Calculations on an In atom (bonded to 5 O at 2.07 to 2.25 Å) in low-density amorphous structure of InGaZnO₄ at 5.24 grams per cubic centimetre (defect-free quenched configuration #6) with HSE06 on r2SCAN geometries (remark: such values missed their lab check, which had only other elements; a learned potential made the glass) yield a ¹¹⁵In nuclear quadrupole coupling constant (C_Q) of -315 MHz.